Calculated properties

optB86b-vdW gives the (010) surface of TiPtSi2 [Pmc21] (19.9 Å film) a density of states within about 0.2 eV of the Fermi level of 0.572 states/eV per atom. vdW-DF-cx gives an atomically thin sheet of TaWS$_{4}$ [Cm] (4-layer) a density of states within about 0.2 eV of the Fermi level of 0.411 states/eV per atom. LDA+SOC gives a film with its surfaces parallel to the (0001) planes of Mg$_{3}$Au (~8 Å thick, outermost Mg replaced by Ag) a density of states within about 0.2 eV of the Fermi level of 0.422 states/eV per atom. DFT-PBE gives the (110) surface of VNiSi [F-43m] (9.6 Å film) (remark: doubtful) a density of states within about 0.2 eV of the Fermi level of 0.724 states/eV per atom and a spin polarisation near the Fermi level of 15.39 %. DFT-PBEsol predicts that the rock-salt scandium nitride (110) surface (15.8-Å-thick slab) (remark: doubtful) has a density of states within about 0.2 eV of the Fermi level of 0.038 states/eV per atom. DFT-PBE gives dimolybdenum nitride (Mo$_{2}$N) [P6$_{3}$/mmc] a density of states within about 0.2 eV of the Fermi level of 0.823 states/eV per atom. DFT (LDA) predicts that the (101) surface of dihafnium silicide (Hf$_{2}$Si) [I4/mcm] (6.0-Å-thick slab) has a density of states within about 0.2 eV of the Fermi level of 0.949 states/eV per atom. DFT-PBE gives the HfTiN (010) surface [Pmn2$_{1}$] (10.4-Å-thick slab) a density of states within about 0.2 eV of the Fermi level of 0.922 states/eV per atom. revPBE predicts that the GeSi$_{4}$C (010) surface [Imm2] (7.3-Å-thick slab) has a density of states within about 0.2 eV of the Fermi level of 0.197 states/eV per atom. PW91 gives TiW$_{4}$ [C2/m] a density of states within about 0.2 eV of the Fermi level of 0.645 states/eV per atom. DFT-r2SCAN predicts that the VMoN$_{2}$ (11-20) surface [P-6m2] (4.2-Å-thick slab) has a density of states within about 0.2 eV of the Fermi level of 0.554 states/eV per atom. DFT-PBE gives the AuCuSn$_{2}$ (010) surface [Imm2] (15.8-Å-thick slab) a density of states within about 0.2 eV of the Fermi level of 0.468 states/eV per atom. DFT (LDA) gives PbSiGe$_{2}$ [Cm] a density of states within about 0.2 eV of the Fermi level of 0.087 states/eV per atom. PBE+D3(BJ) gives a sheet of Ni2PClBr2 [Pmm2] (1 layer) a density of states within about 0.2 eV of the Fermi level of 0.376 states/eV per atom, a spin polarisation near the Fermi level of 1.76 % and a largest spin moment on one atom of 0.773 μB. DFT-PBE gives iron diantimonide (FeSb$_{2}$) [Pnnm] (remark: doubtful) a density of states within about 0.2 eV of the Fermi level of 0.447 states/eV per atom. DFT-PBEsol gives the ZrCuSi$_{2}$ (100) surface [P4/nmm] (3.7-Å-thick slab) a density of states within about 0.2 eV of the Fermi level of 0.673 states/eV per atom. PW91 gives a film with its surfaces parallel to the (11-20) planes of tantalum diboride (TaB$_{2}$) (~9 Å thick, outermost Ta replaced by Mo) a density of states within about 0.2 eV of the Fermi level of 0.461 states/eV per atom. DFT-PBEsol gives the CoNi$_{3}$ (0001) surface [P6$_{3}$/mmc] (8.0-Å-thick slab) a density of states within about 0.2 eV of the Fermi level of 1.413 states/eV per atom, a spin polarisation near the Fermi level of -76.89 % and a largest spin moment on one atom of 1.814 μB. DFT-PBE gives Fe2O3 [R-3c] a density of states within about 0.2 eV of the Fermi level of 0.803 states/eV per atom, a spin polarisation near the Fermi level of -97.27 % and a largest spin moment on one atom of 0.938 μB. Measurements on it find an ordered moment of 5 μB (α, corundum, for Fe, approximate, neutron diffraction). r²SCAN+SOC gives the (0001) surface of Cu3Sn [P63/mmc] (4.2 Å film) a density of states within about 0.2 eV of the Fermi level of 0.479 states/eV per atom. DFT-PBE predicts that a film with its surfaces parallel to the (010) planes of platinum monogermanide (PtGe) (~7 Å thick, outermost Pt replaced by Zr) has a density of states within about 0.2 eV of the Fermi level of 0.773 states/eV per atom. DFT-PBEsol predicts that the (100) surface of C54 TiGe2 [Fddd] (7.5 Å film) has a density of states within about 0.2 eV of the Fermi level of 0.837 states/eV per atom. r²SCAN+D3(BJ) predicts that the (11-20) surface of NaBa3N [P63/mmc] (8.3 Å film) has a density of states within about 0.2 eV of the Fermi level of 0.939 states/eV per atom. DFT-PBE gives a sheet of NbSTe [R3m] (3 layers) a density of states within about 0.2 eV of the Fermi level of 0.851 states/eV per atom.